Computed values

r2SCAN+D3(BJ) predicts that a two-dimensional (2D) nanosheet of trigonal Li2HfBr6 in P-31m (2 layers) has an ionization potential (IP) of 7.59 eV. DFT (r2SCAN) predicts that a monoclinic Rb4Au2O(010) slab in C2/m (8.7 Å film) has an ionization potential (IP) of 2.60 eV. DFT (r2SCAN) gives the (110) surface of Rb3TaSe2Po2 in Fmm2 (21.2 Å film) an ionization potential (IP) of 4.97 eV. DFT (PBEsol) predicts that a monoclinic Pb2HgO2Cl2(110) slab in C2/m (3.7 Å film) has an ionization potential (IP) of 5.71 eV. HSEsol predicts that a (110) film of Al2Se3 (about 7 Å thick, with Te for the outermost Se) has an ionization potential (IP) of 6.22 eV. DFT (PBEsol) gives the (001) surface of KMnF3 in P21/m (8.8 Å film) (remark: not the ground state) an ionization potential (IP) of 3.80 eV. HISS gives a rhombohedral SrPdF6(11-20) slab in R-3m (7.3 Å film) an ionization potential (IP) of 11.39 eV. HISS+SOC gives a rhombohedral Pb3SnS3Se(11-20) slab in R3m (4.2 Å film) an ionization potential (IP) of 5.36 eV. hybrid DFT (HSE06) predicts that a monoclinic AuGaS2(010) slab in Cc (12.6 Å film) has an ionization potential (IP) of 6.41 eV. DFT (r2SCAN) gives a tetragonal Cs2PoCl2Br4(101) slab in I4/mmm (6.3 Å film) an ionization potential (IP) of 6.65 eV. hybrid DFT (HSE06) predicts that a rhombohedral B2NP(11-20) slab in R3m (7.3 Å film) has an ionization potential (IP) of 5.64 eV. DFT (PBEsol) predicts that the (11-20) surface of BaZrP2 in R-3m (3.9 Å film) has an ionization potential (IP) of 3.86 eV. hybrid DFT (HSE06) gives a monoclinic ordered Cd0.8Hg0.2S0.8Te0.2(010) slab in Cm (8.4 Å film) an ionization potential (IP) of 6.22 eV. DFT (PBEsol) predicts that a monoclinic CdGePAs(010) slab in Cc (12.4 Å film) has an ionization potential (IP) of 5.17 eV. DFT (PBEsol) predicts that an orthorhombic ScAsSe(001) slab in Pnma (13.6 Å film) has an ionization potential (IP) of 4.43 eV. DFT (r2SCAN) predicts that an orthorhombic InGaAlP3(110) slab in Cmc2_1 (11.6 Å film) has an ionization potential (IP) of 5.64 eV. DFT (PBEsol) gives a tetragonal KNaCdSnS4(100) slab in I-4 (13.9 Å film) an ionization potential (IP) of 6.02 eV. DFT (LDA) predicts that a two-dimensional (2D) nanosheet of CdPSe2S has an ionization potential (IP) of 5.68 eV. HSE12s gives a triclinic BaIrO5(001) slab in P-1 (13.2 Å film) an ionization potential (IP) of 5.65 eV. DFT (r2SCAN) predicts that an orthorhombic TlGaO2(010) slab in Ima2 (12.0 Å film) has an ionization potential (IP) of 5.09 eV. DFT (r2SCAN) gives a rhombohedral RbNaTlBi(11-20) slab in R3m (7.9 Å film) an ionization potential (IP) of 3.10 eV. rev-vdW-DF2 gives the (100) surface of Ba2Ca2SbBiS in I4mm (10.4 Å film) an ionization potential (IP) of 3.03 eV. DFT (PBEsol) gives a monoclinic ordered Cs0.4Li0.6At(010) slab in C2/m (9.6 Å film) an ionization potential (IP) of 5.41 eV. r2SCAN+D3(BJ) gives a neutral vacant Bi site (Va_Bi) in a sheet of BiRhBr6 (32-atom cell) an ionization potential (IP) of 6.77 eV. hybrid DFT (HSE06) predicts that a monoclinic RuInO4(001) slab in P2/c (10.4 Å film) (remark: not the ground state) has an ionization potential (IP) of 6.73 eV. hybrid DFT (HSE06) gives a two-dimensional (2D) nanosheet of monoclinic Pb2CdO2I2 in C2/m (2 layers) an ionization potential (IP) of 6.12 eV. rVV10 gives a two-dimensional (2D) nanosheet of 4H-AgI in P6_3mc (4 layers) (remark: doubtful) an ionization potential (IP) of 5.80 eV. MGGAC gives a two-dimensional (2D) nanosheet of monoclinic In2Sb4Se4Te5 in Cm (1 layer) an ionization potential (IP) of 5.64 eV. hybrid DFT (HSE06) predicts that a monoclinic ordered Cs0.6Rb0.4I(100) slab in C2/m (7.6 Å film) has an ionization potential (IP) of 5.34 eV. HISS gives a two-dimensional (2D) nanosheet of monoclinic TaOI2 in C2/m (2 layers) an ionization potential (IP) of 5.90 eV. DFT (r2SCAN) gives the (11-20) surface of Ga4AlN2As3 in R3m (5.5 Å film) an ionization potential (IP) of 5.27 eV. DFT (r2SCAN) gives a neutral vacant Se site (Va_Se) (next to 2 Pd and 1 Sn) in a sheet of PdSnSe4 (36-atom cell) an ionization potential (IP) of 5.69 eV.